Simulation summary

r2SCAN+rVV10 gives NaLi$_{2}$Sb in Fm$\bar{3}$m, #225 an E$_{form}$ of -0.69 eV atom⁻¹.
DFT (r2SCAN) predicts that Ba$_{4}$Ir$_{3}$O$_{10}$ in Cmce, #64 has an E$_{form}$ of -1.97 eV atom⁻¹.
HSE06+D3 predicts that InSiS$_{3}$ in P$\bar{3}$1m, #162 has an E$_{form}$ of -0.71 eV atom⁻¹.
vdW-DF-cx gives Bi2InTe4 in R-3m an E$_{form}$ of -0.22 eV atom⁻¹.